Calculated properties

Compound; System; Functional; Mean Zn-O bond length [angstrom]; Mean Zn-N bond length [angstrom]; Shortest non-bonded F...H distance between molecules [angstrom]; Shortest non-bonded C...H distance between molecules [angstrom]; Shortest non-bonded F...C distance between molecules [angstrom]
solid Zn(tmeda)(C8H4F3O2S)2 (C8H4F3O2S has SMILES O=C(C=C([O-])C(F)(F)F)c1cccs1); molecular crystal, space group P21/c, 4 formula units per primitive cell; rev-vdW-DF2; 2.098; 2.216; 2.34; 2.75; 3.02